Simulation summary

A Zn atom (neighbours O at 1.96, 1.97, 1.97 and 2.00 Å; nearest metal Ga at 2.76 Å) in InGaZnO$_4$ (amorphous, low density, 5.24 g/cm³) (defect-free, quenched sample 2) was studied in HSE06 ΔSCF on r2SCAN geometries (remark: not checked against measurements; a learned potential made the glass), where its core-level Zn 2p binding-energy shift (relative to its element's mean in the defect-free film) equals 0.13 eV.